[PBEsol on HSE06 bands with spin–orbit coupling] MgZnO2 (C2/m): electron mobility (directional average, 300 K) = 261.7 cm2/V·s, μ_e along the stress axis at room temperature = 256.6 cm2/V·s, average μ_e perpendicular to the stress direction at room temperature = 264.2 cm2/V·s
[PBEsol on HSE06 bands with spin–orbit coupling] Sr2CaS3 (P-3m1): electron mobility (directional average, 300 K) = 57.70 cm2/V·s, basal-plane component of the electron mobility tensor at room temperature = 57.83 cm2/V·s, electron mobility parallel to c at room temperature = 57.46 cm2/V·s
[PBEsol on HSE06 bands with spin–orbit coupling] LiYAuAl (F-43m): electron mobility (directional average, 300 K) = 136.6 cm2/V·s, directionally averaged hole mobility at room temperature = 254.3 cm2/V·s
[PBEsol on HSE06 bands with spin–orbit coupling] LiZrPdIn (F-43m): electron mobility (directional average, 300 K) = 103.2 cm2/V·s, directionally averaged hole mobility at room temperature = 111.5 cm2/V·s
[PBEsol on HSE06 bands with spin–orbit coupling] NaSbSe2 (R3m): electron mobility (directional average, 300 K) = 177.9 cm2/V·s, basal-plane component of the electron mobility tensor at room temperature = 230.7 cm2/V·s, electron mobility parallel to c at room temperature = 72.48 cm2/V·s, directionally averaged hole mobility at room temperature = 17.93 cm2/V·s, 300 K ab-plane hole mobility μ_h = 18.99 cm2/V·s, hole drift mobility μ_p (∥ c, T = 300 K) = 15.82 cm2/V·s
[PBEsol on HSE06 bands with spin–orbit coupling] Sc2InAlN4 (P2/m), +2.4% uniaxial deformation along [100]: electron mobility (directional average, 300 K) = 118.5 cm2/V·s, μ_e along the stress axis at room temperature = 101.1 cm2/V·s, average μ_e perpendicular to the stress direction at room temperature = 127.3 cm2/V·s, directionally averaged hole mobility at room temperature = 74.65 cm2/V·s, μ_p (∥ stress, 300 K) = 27.89 cm2/V·s, average hole mobility perpendicular to the stress at room temperature = 98.02 cm2/V·s
[PBEsol on HSE06 bands with spin–orbit coupling] Ge2Si (I41/amd) (remark: doubtful): electron mobility (directional average, 300 K) = 955.2 cm2/V·s, basal-plane component of the electron mobility tensor at room temperature = 1260 cm2/V·s, mean electron mobility in the plane of strain at room temperature = 803.0 cm2/V·s, electron mobility perpendicular to the strained plane at room temperature = 1260 cm2/V·s
[PBEsol on HSE06 bands with spin–orbit coupling] Hf2N2Se (P-3m1): electron mobility (directional average, 300 K) = 142.2 cm2/V·s, basal-plane component of the electron mobility tensor at room temperature = 164.7 cm2/V·s, electron mobility parallel to c at room temperature = 97.05 cm2/V·s, directionally averaged hole mobility at room temperature = 84.44 cm2/V·s, 300 K ab-plane hole mobility μ_h = 107.9 cm2/V·s, hole drift mobility μ_p (∥ c, T = 300 K) = 37.51 cm2/V·s
[PBEsol on HSE06 bands with spin–orbit coupling] LiBeP (R-3m) (remark: doubtful): electron mobility (directional average, 300 K) = 392.9 cm2/V·s, basal-plane component of the electron mobility tensor at room temperature = 413.2 cm2/V·s, electron mobility parallel to c at room temperature = 352.3 cm2/V·s, directionally averaged hole mobility at room temperature = 175.5 cm2/V·s, 300 K ab-plane hole mobility μ_h = 239.9 cm2/V·s, hole drift mobility μ_p (∥ c, T = 300 K) = 46.66 cm2/V·s
[PBEsol on HSE06 bands with spin–orbit coupling] YTeH (P-6m2), -3.6% uniaxial deformation along [0001]: electron mobility (directional average, 300 K) = 685.4 cm2/V·s, μ_e along the stress axis at room temperature = 312.2 cm2/V·s, average μ_e perpendicular to the stress direction at room temperature = 872.0 cm2/V·s, directionally averaged hole mobility at room temperature = 834.8 cm2/V·s, μ_p (∥ stress, 300 K) = 266.4 cm2/V·s, average hole mobility perpendicular to the stress at room temperature = 1119 cm2/V·s
[PBEsol on HSE06 bands with spin–orbit coupling] AlBN2 (Pmc21), (001)-plane biaxial strain: -1%: electron mobility (directional average, 300 K) = 99.69 cm2/V·s, mean electron mobility in the plane of strain at room temperature = 134.0 cm2/V·s, electron mobility perpendicular to the strained plane at room temperature = 30.98 cm2/V·s, directionally averaged hole mobility at room temperature = 66.05 cm2/V·s, mean in-plane hole mobility at room temperature (plane of strain) = 86.42 cm2/V·s, μ_p normal to the strained plane at room temperature = 25.31 cm2/V·s
[PBEsol on HSE06 bands with spin–orbit coupling] Sc3InN4 (I4/mmm): electron mobility (directional average, 300 K) = 399.5 cm2/V·s, basal-plane component of the electron mobility tensor at room temperature = 560.2 cm2/V·s, electron mobility parallel to c at room temperature = 78.00 cm2/V·s, μ_e along the stress axis at room temperature = 78.00 cm2/V·s, average μ_e perpendicular to the stress direction at room temperature = 560.2 cm2/V·s, directionally averaged hole mobility at room temperature = 151.9 cm2/V·s